Task: estimate the r²SCAN result for La2NiSn6 (Amm2).
Answer: electrons per atom (filled shells, Sn 5s) 1.4, band centre from the Fermi level (filled shells, Sn 5s) -7.30 eV, electrons per atom (filled shells, Sn 5p) 2.6 and band centre from the Fermi level (filled shells, Sn 5p) -2.60 eV

Q: What does r²SCAN give for Ta4Al3 (P6/mmm)?
A: The volume is 17 Å³ per atom.

Q: What does HSE06 give for RbK2GeSe3 (C2/m)?
A: The calculated least direct gap is 2.92 eV and the calculated band gap with spin-orbit coupling is 2.84 eV.

Q: What does r²SCAN give for Ca2Ru2Ga2C (C2/m)?
A: The colour CIELAB (L*) is 75, the colour CIELAB (a*) is 1, the colour CIELAB (b*) is 0.00 and the colour CIELAB (C*) is 1.

Q: What does r²SCAN give for Mn4CuGaC2 (P-6m2)?
A: The nearest neighbours (Mn–C) is 1.98 Å, the nearest neighbours (Mn–Cu) is 2.62 Å and the nearest neighbours (Mn–Ga) is 2.65 Å.

Task: estimate the r2SCAN+rVV10 shifted to the HSE06 gap result for ZnSb2F8 (C2/m).
Answer: onset of direct absorption at 1 per μm 5.85 eV, calculated onset above band gap 0.07 eV, onset of direct absorption at 10 per μm 6.18 eV, direct absorption at 589 nm 0.00 per μm and efficiency of an ideal solar cell 0.5 μm thick by direct absorption 0.0 %

Task: estimate the HSE06 result for Tl2CaSnO6 (R3).
Answer: calculated least direct gap 1.81 eV, calculated band gap with spin-orbit coupling 1.79 eV and calculated least direct gap with spin-orbit coupling 1.79 eV

Task: estimate the r2SCAN+rVV10 result for C14H8N4S2 (P21/c).
Answer: hole mass (along a) 0.69 m_e, hole mass (normal to the ab plane) 26 m_e and hole mass (along b) 35 m_e

Q: What does r2SCAN shifted to the HSE06 gap give for Mg3V2O8 (Cmce)?
A: The refractive index at 589 nm (along a) is 2.06, the refractive index at 589 nm (along b) is 2.01 and the refractive index at 589 nm (along c) is 2.03.

Q: What does r²SCAN give for ZrCoIrIn (F-43m)?
A: The wavelength (dip in reflectance) is 670 nm and the reflectance (dip in reflectance) is 40 %.

Q: What does r2SCAN+rVV10 give for HfGe2F8 (C2/m)?
A: The hole mass (at 2° from c) is 2.5 m_e, the hole mass (along b) is 2.6 m_e and the hole mass (at 2° from the normal to the bc plane) is 2.8 m_e.

Q: What does r2SCAN+rVV10 give for FeS (Cmme)?
A: The magnetic moment is 0.0 μB per atom.